{"formula": "Mn₇FeB₈", "sg": "Cm, monoclinic", "xc": "PET-OMat-S (machine-learned potential)", "shear modulus (Hill average) [GPa]": 169.1, "Young's modulus (Hill average) [GPa]": 410.8, "highest zone-centre vibration of the computed cell [cm⁻¹]": 751.9, "energy of mixing from MnB and FeB in the Pnma structure [meV/atom]": 0.991, "Poisson's ratio (Hill average)": 0.215, "longitudinal speed of sound in a polycrystal [km/s]": 8.422}
{"formula": "InGaSe₂", "sg": "P3m1, trigonal", "case": "neutral missing Se atom (VSe) (site 4 of 4), 32-atom host supercell, chemical potentials taken from the elemental phases", "xc": "r2SCAN+rVV10", "remark": "doubtful: it includes the strain energy of another functional's geometry", "formation energy [eV]": 3.3}